Calculated properties

| Crystal | Symmetry | System | Method | Remark | Result |
|---|---|---|---|---|---|
| perovskite CaTiO3 with 1 Zn for Ti and 2 Ta for Ti in 8 formula units | - | lowest arrangement found, stress-free, space group P1, pseudocubic axes a ≤ b ≤ c, single domain at 0 K and fixed strain | DFT (LDA) | the same calculation in r2SCAN+rVV10 missed its lab check; the cell is polar, so this may be a frozen ferroelectric's response; r2SCAN+rVV10 overestimates undoped CaTiO3's permittivity | permittivity between fields of ±1 MV/cm (along b) 102; polarization induced by 1 MV/cm (along b, in the stiffer sense) 8.92 μC/cm²; energy density stored at 1 MV/cm (along b, in the stiffer sense) 3.82 J/cm³; polarization induced by 1 MV/cm (along b, in the softer sense) 8.95 μC/cm²; energy density stored at 1 MV/cm (along b, in the softer sense) 3.60 J/cm³ |
| diamond-cubic Ge | - | (Al<sub>Ge</sub> + C<sub>Ge</sub>) complex, at the measured lattice, charge -1, C3v symmetry, atom: the defect's Al, with 1 C and 3 Ge as neighbours | DFT (r2SCAN) | - | on-site force constant (stiffest axis, with all other atoms held) 11.8 eV/Å²; on-site force constant (middle axis, with all other atoms held) 9.31 eV/Å²; on-site force constant (softest axis, with all other atoms held) 9.30 eV/Å² |
| gas-phase dissociation VCl3(NHMe) → VCl3 + NHMe | - | - | CCSD(T)//ωB97X-D3(BJ) | not checked against measurements; some of this molecule's thresholds have a large triples correction | bond dissociation energy at 0 K 3.17 eV |
| the aqueous cleavage of the Si-H bond of Si(SiH3)2(OH)-H (a cluster model of silicon) by NH2O⁻ | - | 3 further explicit waters, etchant at 1 mol/L, associative path | r2SCAN-D4/SMD//B3LYP-D4 | this method missed its lab check; the change with temperature is unreliable | log10 of the Eyring rate per bond in s⁻¹ (80 °C, 1 mol/L of etchant) 5.8 |
| single NO molecule on a suspended graphene membrane with one hydrogen-passivated pore (six atoms of one ring removed, 6 edge sites, one H per site) | - | - | HSE06-D3(BJ) on r2SCAN+rVV10 geometries | r2SCAN+rVV10 missed its lab check on the few such cases measured; partly strain, at r2SCAN+rVV10's lattice constant | energy relative to the free gas (at the transition state for passing through) 1.59 eV |
| water-induced Ge–Si bond scission in aqueous GeH<sub>2</sub>(SiH<sub>3</sub>)-SiH<sub>3</sub> (a molecular model of SiGe) | - | 1 further explicit water, in pure water, direct path with no adduct | ωB97M-V/C-PCM//B3LYP-D4 | this method missed its lab check | Gibbs energy of the reactant complex relative to the separated reactants (25 °C) 25.8 kJ/mol; Gibbs energy of the transition state relative to the separated reactants (Ge-O forms, Ge-Si breaks and H transfer, 25 °C) 210.1 kJ/mol; Gibbs energy of the product complex relative to the separated reactants (25 °C) 29.9 kJ/mol |
| amorphous HfOF2 | - | reaction HfH4* → Hf vacancy + HfH4(g) at a top Hf atom (originally bonded to 6 F), 1.39 nm² cell | HSE06-D3(BJ)//r2SCAN+rVV10 | not checked against measurements; one site of one small amorphous model | desorption energy of the etch product 4.64 eV |
| Cu | #225 | pair of substitutional germanium (replacing copper) and interstitial oxygen atoms, 108-site supercell, 1.87 Å apart, sharing no host neighbours, O beside 5 Cu | PBEsol on rescaled r2SCAN geometries | not checked against measurements | binding energy (positive if they attract) -0.063 eV |
| molybdenum silicide (MoSi<sub>2</sub>) | #139 | Cl<sub>i</sub> center, another low site, Cl takes a site of Si and pushes that atom out, Cl next to 5 Mo and 5 Si, host Si displaced off the lattice sites, 0.22 Å from the nearest ideal Si site | DFT (r2SCAN) | rough, from a coarse k-mesh | relaxation volume 24.9 Å³ |
| gallium nitride (GaN) | #186 | Na_i at the mixed-type threading dislocation (b = a+c), Burgers vector 1/3⟨11-23⟩, line along [0001], glide plane (1-100), lowest core structure found, one defect per 10.4 Å of line | DFT (r2SCAN) | this method missed its lab check in Si; the core shifts or is rebuilt, so it depends on the defects' spacing; may not be converged with the cell's size; the clean core glided as it trapped holes | binding energy to the dislocation (positive if they attract, Fermi level 0.5 eV above the valence band) 2.91 eV; binding energy to the dislocation (positive if they attract, Fermi level 1.99 eV above the valence band) 4.15 eV |
| alpha-quartz GeO2 | P3121 | Y on Ge's site, net spin 1 μB at charge 0 and 0 μB at charge -1 | DD-r2SCAN | the same atoms are lower as another defect; one vibration describes it poorly; such barriers missed their lab check, and real ones can be far lower | classical capture barrier from the configuration-coordinate curves (electron capture at charge 0) 2.10 eV; Marcus capture barrier (electron capture at charge 0) 1.09 eV; Marcus capture barrier (hole capture at charge -1) 0.23 eV |
| 2L MgCl<sub>2</sub> with parallel AbC BcA stacking | - | sites lettered from the bottom, anions in capitals | DFT (LDA) | not checked against measurements | energy relative to AbC AbC stacking 0.07 meV per unit cell; interlayer spacing between the facing atomic planes 2.981 Å; interlayer shear mode of rigid layers 20.1 cm-1; interlayer breathing mode of rigid layers 43.8 cm-1 |
| alpha-quartz SiO<sub>2</sub> | #154 | (Ga<sub>Si</sub> + Zr<sub>Si</sub>) complex, charge 0, spin 1/2, about C1 symmetry, nucleus: Si with 4 O at 1.61 to 1.63 Å, 3.21 Å from the atom with the most spin | DD-PBE0 on HSE06 geometries | HSE06, which gave the structure, may spread the hole too far | net spin on the atom (in its Voronoi cell) 0.000 electrons |
| NH<sub>2</sub>- and H-passivated Si(100)-2×1 (one of each per dimer, NH<sub>2</sub> lining one side of the row and H the other) | - | Xe atom (no bond to the surface) of reacted XeF2 (split into Xe (with no bond to the surface) and 2 × F (on Si)), coverage 0.85 per nm² | r2SCAN ΔSCF on r2SCAN+rVV10 geometries | not checked against measurements; other products may be lower | core-level Xe 3d5/2 binding-energy shift (relative to Xe bonded to 2 F in gaseous XeF2) -4.49 eV; initial-state part of the Xe 3d5/2 shift (relative to Xe bonded to 2 F in gaseous XeF2) -3.44 eV; final-state (screening) part of the Xe 3d5/2 shift (relative to Xe bonded to 2 F in gaseous XeF2) -1.05 eV |
| amorphous In-Ga-Zn-O (In:Ga:Zn = 2:1:1) | - | In atom (bonded to 5 O; 2.64 Å from the defect) at an O vacancy with one H 3.7 Å away (charge -1; as H on metal; the missing O was bonded to 1 In, 1 Ga and 1 Zn; the metals nearest to the vacant site are In at 2.2 Å, In at 2.6 Å, Ga at 3.3 Å, Zn at 3.6 Å and Ga at 3.8 Å) | LAK on r2SCAN geometries | such values missed their lab check, which had only other elements; a learned potential made the glass; it may ionize in a larger cell; metals trap two of the electrons, and in HSE06 such forms are almost never as stable as charge +1; includes a lasting rearrangement of the glass | quadrupole coupling C_Q of ¹¹⁵In -243 MHz |
| amorphous In-Ga-Zn-O (In:Ga:Zn = 1:4:1) | - | O atom (bonded to 1 In and 2 Ga; 3.14 Å from the defect) at an O vacancy (charge +2; the missing O was bonded to 1 In and 3 Ga; nearest metals Ga at 2.1 Å, Ga at 2.2 Å, Ga at 2.3 Å, In at 2.5 Å and Ga at 3.1 Å) | LAK on r2SCAN geometries | such values missed their lab check; a learned potential made the glass; includes a lasting rearrangement of the glass | quadrupole coupling C_Q of ¹⁷O 4.76 MHz |
| first intermediate in the aqueous cleavage of the Si-N bond of Si(NHSiH3)(NH2)2-NH2 (a cluster model of silicon nitride) by HF with HCl | - | 3 further explicit waters, etchant at 1 mol/L, its parts already together, associative path; at this point: adduct | ωB97M-V/SMD//B3LYP-D4 | - | Si-N Wiberg bond order (bond to the leaving group) 0.48; intrinsic atomic orbital charge on the central Si 1.73 e; intrinsic atomic orbital charge on the leaving N -0.77 e; Si-O Wiberg bond order (new bond) 0.42 |
| HfNBr<sub>3</sub> on the Hf/N-terminated (100) surface of HfN | - | - | optB88-vdW//rev-vdW-DF2 | the same calculation in rev-vdW-DF2 missed its lab check | formation energy (against Hf(s), HBr(g), NH3(g) and H2(g)) -8.97 eV |
| rutile SnO<sub>2</sub> | #136 | Tc<sub>Sn</sub> center, charge +2, spin 1/2, about D2h symmetry, nucleus: Sn with 6 O at 2.04 to 2.17 Å, 3.76 Å from the atom with the most spin, mean of 4 alike | PBEsol on HSE06 geometries | the isotropic part lacks core polarization | isotropic ¹¹⁹Sn hyperfine coupling a -80.4 MHz; axial ¹¹⁹Sn hyperfine coupling b (A∥ = a + 2b) -5.03 MHz |
| amorphous In-Ga-Zn-O (In:Ga:Zn = 2:3:1) | - | Ga atom (with a share of the trapped electrons; neighbours O at 1.81, 1.91 and 1.95 Å; nearest metal In at 2.57 Å; 3.46 Å from the defect) at interstitial H (charge -1; as a hydroxyl; nearest metals Ga at 2.3 Å, Zn at 2.5 Å, Zn at 2.8 Å, Ga at 2.9 Å and In at 2.9 Å) | LAK ΔSCF on r2SCAN geometries | not checked against measurements; a learned potential made the glass; it may ionize in a larger cell; metals trap two of the electrons, and in HSE06 such forms are almost never as stable as charge +1; without the cell's charged background, about 0.2 eV higher per unit of positive charge | core-level Ga 2p binding-energy shift (relative to its element's mean in the defect-free film) -1.03 eV |
| amorphous Ga-Zn oxide (Ga:Zn = 5:1) | - | O atom (bonded to 3 Ga; 2.49 Å from the defect) at an O vacancy with one H 4.0 Å away (charge +1; as H on metal; the missing O was bonded to 3 Ga; the metals nearest to the vacant site are Ga at 1.7 Å, Ga at 2.1 Å, Ga at 2.4 Å, Ga at 3.0 Å and Ga at 3.4 Å) | HSE06 on r2SCAN geometries | such values missed their lab check; a learned potential made the glass; includes a lasting rearrangement of the glass | quadrupole coupling C_Q of ¹⁷O 3.75 MHz |
| Zn2SnO4 | P4122 | Li on Zn's site, on the 4a site with 6 O neighbours at a mean 2.12 Å | hybrid DFT (HSE06) | - | distance from the Li atom to its nearest neighbour, O (charge +1) 1.94 Å; displacement of the Li atom from the lattice site (charge +1) 0.30 Å; distance from the Li atom to its nearest neighbour, O (charge -1) 2.04 Å; displacement of the Li atom from the lattice site (charge -1) 0.03 Å |
| monoclinic ZrO<sub>2</sub> | #14 | (Ta<sub>Zr</sub> + O<sub>i</sub>) complex, charge 0, spin 1/2, about C1 symmetry | r2SCAN on HSE06 geometries | this charge is never the stable one | net spin on all the O atoms 1.04 electrons; net spin on all the Ta atoms 0.00 electrons; net spin on all the Zr atoms -0.04 electrons |
| the reaction CHCHCH* → C2H2* + CH* on Rh(100) | - | - | r2SCAN+rVV10//rev-vdW-DF2 | the same calculation in rev-vdW-DF2 missed its lab check | activation barrier from the adsorbed reactant 0.86 eV |